First-principles data

Calculations on a (110)-oriented surface of Hf2MoPd [Fm-3m, cubic] (film 6.9 angstroms in thickness) with mTASK yield a vacuum work function of 3.7 eV.
With PBEsol, we obtain for the (010) surface of Pd3CuGa2 [Ibam] (6.6 Å film) a vacuum work function of 4.8 eV.
Calculations on a (100)-oriented surface of CsGaH4 [Pnma, orthorhombic] (film 14.8 angstroms in thickness) with HISS+SOC (remark: doubtful: the cells may differ in a second way, such as a distortion that only some of them made, so their differences needn't come from the stated change) yield a computed E_gap of 6.3 eV.
Calculations on a (10-10)-oriented surface of Fe3Al2Si [P63/mmc, hexagonal] (film 8.3 angstroms in thickness) with r2SCAN+rVV10 (remark: doubtful: it includes the strain energy of another functional's geometry) yield a specific surface energy of 2.2 J/m2.